Calculated properties

scalar-relativistic Hartree-Fock gives an isolated neutral Cr–Y atom pair (lowest electronic state found, relative to the separate atoms) (remark: not checked against measurements) a pair potential V(r) at r = 0.6 Å of 893.5 eV, a pair potential V(r) at r = 0.7 Å of 529.4 eV, a pair potential V(r) at r = 0.8 Å of 313.2 eV, a pair potential V(r) at r = 0.9 Å of 188.3 eV, a pair potential V(r) at r = 1 Å of 118.7 eV and a pair potential V(r) at r = 1.1 Å of 76.05 eV.
PBE0-D3(BJ) predicts that gaseous SeMe(OiPr) has a R(Se-C), central atom-ligand of 1.933 Å, a R(Se-O), central atom-ligand of 1.795 Å, a q_IAO of the central Se of 0.41 e and a Bader charge of the central Se atom of 0.57 e.
harmonic transition-state theory on optB88-vdW//rev-vdW-DF2 gives C₂H₆(a) → C₂H₅(a) + H(a) on the Al-terminated (110) face of Al₃Ta (remark: the same calculation in rev-vdW-DF2 missed its lab check on barriers) a log10 of the rate constant of the forward reaction in s⁻¹ at 200 °C of -4.5, a log10 of the rate constant of the forward reaction in s⁻¹ at 300 °C of -1.7, a log10 of the rate constant of the forward reaction in s⁻¹ at 400 °C of 0.2, a log10 of the reverse rate coefficient in s⁻¹ per surface site at 300 °C, for unit coverages of the reacting species of 3.1 and a log10 of the probability of reaction per surface impingement from the gas at 300 °C of -13.5.
ωB97M(2)//PBE0-D3(BJ) gives the gas-phase reaction Mg(thd)2 + NH3 → Mg(NH2)(thd) + Hthd (thd: 2,2,6,6-tetramethyl-3,5-heptanedionato) (remark: not checked against measurements) a reaction enthalpy ΔH_r at T = 298 K of 195.7 kJ/mol.
TASK predicts that a Si dangling bond (backed by three N) near the interface of SiO2 on Si3N4 (model 2) (5.4 Å into the amorphous Si3N4 from interface 1) (remark: one site in one model; a metastable level in HSE06; the same calculation in HSE06 missed its lab check) has an E_t − E_v (+1/0), a-Si₃N₄ of 1.38 eV.
r2SCAN with semicore states predicts that an O atom (bonded to 3 Ga at 1.87 to 1.98 Å) (the lower in coupling of 2 such) in amorphous In-Ga-O with In:Ga = 1:5 (defect-free, quenched sample 1) (remark: such values missed their lab check; a learned potential made the glass) has a C_Q(¹⁷O) of 6.35 MHz.
HSE06 on r2SCAN geometries predicts that an In atom (neighbours O at 2.09, 2.12, 2.15, 2.23 and 2.34 Å; H at 1.86 Å; nearest metal In at 3.19 Å; 1.86 Å from the defect) at interstitial H (charge -1; as H on metal; nearest metals In at 1.9 Å, In at 2.2 Å, In at 2.5 Å, In at 3.4 Å and In at 3.6 Å) in amorphous In-Ga-Zn oxide (In:Ga:Zn = 10:1:1) (remark: such values missed their lab check, which had only other elements; a learned potential made the glass; usually not the lowest form at this charge; includes a lasting rearrangement of the glass) has a ¹¹⁵In nuclear quadrupole coupling constant (C_Q) of -202 MHz and an asymmetry parameter of the nuclear quadrupole interaction of 0.77.
PBEsol + dilute-defect thermodynamics gives Pt2Al3 in P-3m1 (0.2 at.% excess Pt) (remark: the same calculation in r2SCAN missed its lab check on diffusion in compounds) a c-axis effective activation energy for diffusion mediated by Al vacancies at 300 °C, E_f + E_m of 2.18 eV and an E_a,eff for Al_i-mediated diffusion along [001] at 300 °C (formation + migration) of 2.62 eV.
r2SCAN + a Boltzmann size-effect model predicts that SrCu₂Si₂ in I4/mmm, tetragonal ((110) top surface, current in that plane and perpendicular to [1-11], single crystal with fully diffuse surfaces) (remark: not checked against measurements; its bulk resistivity comes from a calculation that missed its lab check) has a square-wire resistivity at 295 K and 5 nm linewidth of 36.5 μΩ cm, a square-wire resistivity at 295 K and 10 nm linewidth of 23.3 μΩ cm and a square-wire resistivity at 295 K and 20 nm linewidth of 16.6 μΩ cm.
HSE06 predicts that O vacancy with added N near the amorphous Al₂O₃/amorphous InGa₃Zn₂O₈ interface (1.2 Å into the amorphous Al2O3 from interface 1) (remark: one site in one model) has a total spin magnetisation in charge state -1 of 0.00 μB, a shortest bond distance from the N atom, to a neighbouring Al, charge state -1 of 1.819 Å and an IAO charge of the N atom, charge state -1 of -1.11 e.
r2SCAN + Boltzmann transport with a constant mean free path predicts that Li7Ge2 in Cmmm (r2SCAN structure, axes c < a < b) (remark: not checked against measurements) has a transverse orbital magnetoresistance Δρ/ρ at Bλ = 100 T nm (averaged over three axes) of 0.97 %, a transverse orbital magnetoresistance Δρ/ρ at Bλ = 1000 T nm (averaged over three axes) of 42 %, an ordinary (orbital) longitudinal magnetoresistance averaged over three axes at a field–mean-free-path product of 100 T nm of 0.40 % and an ordinary (orbital) longitudinal magnetoresistance averaged over three axes at a field–mean-free-path product of 1000 T nm of 19 %.
PBE0-D3(BJ) on r2SCAN+rVV10 geometries predicts that the reaction Hf-O + HBr → Hf-Br + H-O of one molecule with one Hf-O bond in glassy HfO₂ (mean over 3 typical bonds) (remark: the same calculation in r2SCAN+rVV10 missed its lab check on reaction energies; a learned potential made the glass; the search is unsure in glasses with a metal; many such bonds gave no path; at some sites it includes a lasting rearrangement of the glass) has an overall reaction energy from the free gas molecule and guest-free glass to the product (negative if downhill) of 1.93 eV.
r2SCAN on r2SCAN+rVV10 geometries predicts that the reaction La-O + H2O → La-OH + H-O of one molecule with one La-O bond in amorphous La2Si2O7 (at one 2.43 Å bond picked as typical, with the attacked La bonded to 8 O, and the leaving O to 1 Si and 2 La at angles of 108° and 157° to the bond) (remark: the same calculation in r2SCAN+rVV10 missed its lab check on reaction energies; a learned potential made the glass; other bonds change too; the search is unsure in glasses with a metal) has an overall reaction energy from the free gas molecule and guest-free glass to the product (negative if downhill) of -0.13 eV.
rev-vdW-DF2 predicts that migration of the C atom deeper into IrSi at its Si-terminated (011) surface (axes b < a < c, 1.3 C atoms/nm², from its most stable site up to 2.15 Å deep to that 2.15 to 4.3 Å deep) (remark: not checked against measurements; a whole plane shifted sideways, so it may depend on the slab's size) has a zero-point-exclusive overall barrier height of 1.47 eV, a shift in activation energy due to zero-point vibrations of -0.02 eV and a frequency prefactor evaluated at 300 °C of 7.1e+12 s⁻¹.
r2SCAN+rVV10//rev-vdW-DF2 gives Ti(CH3CH(CH2)CH3)I3 adsorbed on Al-terminated γ-TiAl(110) (remark: the same calculation in rev-vdW-DF2 missed its lab check; the slab's lower magnetic state isn't used) a ΔE_form (ref. Ti(s), CH₄(g), HI(g), H₂(g)) of -3.22 eV.
TASK predicts that an As dangling bond (backed by one Al, one Ga and one In) with O in place of the As near the interface of Al2O3 on As-terminated In0.5Ga0.5As(001) (0.8 Å into the In0.5Ga0.5As from interface 2, the lower As-terminated (001) face of In0.5Ga0.5As against Al2O3) (remark: one site in one model; the same calculation in HSE06 missed its lab check) has a trap energy E_T − E_V for the 0/-2 transition, with respect to the In₀.₅Ga₀.₅As valence band of 0.25 eV.
ωB97M(2)//PBE0-D3(BJ) gives the gas-phase reaction B(NH2)(NMe2)2 → B(NH2)(NMe2) + NMe2 (remark: not checked against measurements) a DH_298 (bond dissociation enthalpy) of 463.0 kJ/mol.
r2SCAN predicts that TiSi₂ in Fddd, orthorhombic (C54 structure, axes b < a < c, in shear on (001) along [100], other stresses relaxed) has a relative volume change at 21% shear strain of 0.1 %, a relative volume change at 24.5% shear strain of 0.4 %, a relative volume change at 26.2% shear strain of 0.6 % and a relative volume change at 28% shear strain of 0.8 %.
r2SCAN gives an In atom (bonded to 5 O; 3.09 Å from the defect) at interstitial H (charge -1; as H on metal; nearest metals In at 1.7 Å, In at 3.1 Å, In at 3.3 Å, Ga at 3.6 Å and Zn at 3.7 Å) in amorphous indium gallium zinc oxide with an atomic ratio of In:Ga:Zn = 3:1:2 (remark: not checked against measurements; a learned potential made the glass; usually not the lowest form at this charge; without the cell's charged background, about 0.2 eV higher per unit of positive charge; with the core hole its sign may differ) an initial-state contribution to the In 1s binding energy shift from the average over In atoms in the defect-free film of 0.32 eV and an initial-state contribution to the In 1s binding energy shift, referenced to the same atom with no defect present of -0.04 eV.
optB88-vdW//rev-vdW-DF2 gives an adlayer of atomic O on Ni-terminated δ-Ni₂Si(100) (axes b < a < c) (1.05 nm² cell) (remark: not checked against measurements; the surface itself rearranges; may be far too high, as forms that rebuild the surface were set aside) an average formation energy per adsorbed species at 12.4 per square nanometre, relative to O₂ in the gas phase of -2.55 eV and an average formation energy per adsorbed species at 13.4 per square nanometre, relative to O₂ in the gas phase of -2.48 eV.
HSE06 gives Mo substituting for In in bixbyite In₂O₃ (on the 24d site with 6 O neighbours at a mean 2.19 Å) (remark: a lower state may be missing) a spectral width of the emission at T = 300 K (h⁺ capture, initial q = +2) of 0.65 eV.
RPBE predicts that the Σ3 (111)[1-10] symmetric tilt grain boundary in CsCl-type RuAl (remark: not checked against measurements) has a work of separation per unit area of 3.87 J/m^2.
ωB97X-D3(BJ) predicts that the homogeneous gas reaction in which MoO₂F₂ and Al(CH₃)₃ swap ligands to yield MoO₂(CH₃)F and Al(CH₃)₂F has a Mo-C distance (new bond, first product) of 2.09 Å, a Mo-C Mayer BO (bond formed, product 1) of 1.06, a Hirshfeld charge q(Mo) in the first product of 0.99 e, a new Al–F bond length in the second product of 1.67 Å, a Mayer bond index for the Al-F bond formed in the second product of 1.06 and an Al Hirshfeld charge (product 2) of 0.65 e.
harmonic transition-state theory on RPBE//rev-vdW-DF2 gives the reaction IrH(PF3)* → Ir(PF3)* + H* on Ir(111) a log10 of the rate constant of the forward reaction in s⁻¹ at 200 °C of 9.4, a log10 of the rate constant of the forward reaction in s⁻¹ at 300 °C of 10.1, a log10 of the rate constant of the forward reaction in s⁻¹ at 400 °C of 10.5 and a log10 of the reverse rate coefficient in s⁻¹ per surface site at 300 °C, for unit coverages of the reacting species of 11.5.